Computed values

## Sb3Ga3N5As in P3m1, +0.5% biaxial strain in the (0001) plane
r2SCAN+rVV10 results
N(E) within ~0.4 eV of E_F: 0.211 states/eV per atom

## Pt2SSeTe2 in R3m
HSE06 results
calculated band-gap energy: 0.00 eV

## TiRu3 in Pm-3m
PBEsol results
N(E) within ~0.2 eV of E_F: 1.157 states/eV per atom
avg. Fermi velocity v_F: 4.315 10⁵ m/s
Young's modulus (Voigt–Reuss–Hill average): 308.9 GPa
c11: 380.1 GPa
c12: 220.7 GPa
c44: 152.9 GPa

## Ru2CoPt4Ti in P4/mmm
PBEsol results
remark: not the ground state
c13: 194.1 GPa
c33: 426.1 GPa
c44: 183.3 GPa
largest on-site spin moment: 1.807 μ_B
Poisson's ratio (Hill): 0.269
longitudinal acoustic velocity (polycrystalline average): 5.428 km/s

## ZrS2O8 in C2/m, on the lattice of PtS2O8
r2SCAN+rVV10 results
median optical excitation energy: 11.32 eV

## LaY3Hf4O14 in R-3m, -1% biaxial strain in the (0001) plane
PET-MAD-S 1.6+D3(BJ) (machine-learned potential) results
total energy per atom referenced to zero strain: 3.076 meV atom⁻¹
mean in-plane stress σ_∥ (positive = tensile): -3.797 GPa

## FePd4Ni4 in C2/m, +2% biaxial strain in the (100) plane
PBEsol results
lattice constant a: 8.007 Å
length of lattice vector b: 3.806 Å
c: 7.923 Å
crystal density: 10.30 g cm⁻³
average nearest-neighbor distance: 2.538 Å
shortest center-to-vertex distance in the Fe coordination polyhedron: 2.572 Å

## LiNO3 (lithium nitrate) in R-3c, +1.5% uniaxial strain along [1-100]
WC results
effective mass of electrons: 3.98 mₑ